Computed values

Task: estimate the rVV10 result for a neutral H interstitial defect in La4As2SbBi (P2/m) (32 atoms per supercell, pure elements as reference) (remark: doubtful: it includes the strain energy of another functional's geometry).
Answer: ΔEf 0.37 eV